crystal  space group  method  ΔE vs. FCC [meV atom⁻¹]
Pt  Im-3m  CHGNet 0.3.0 (machine-learned potential)  63.85